Calculated properties

DFT (PBEsol) run on epsilon-HfH2 finished: formation energy per atom = -0.59 eV per atom [lab value: formation enthalpy -132.7 kJ/mol]
PBE+D3(BJ) run on ordered In0.5Ga0.25Al0.25As (Pm) (remark: doubtful: it includes the strain energy of another functional's geometry) finished: formation energy per atom = -0.23 eV per atom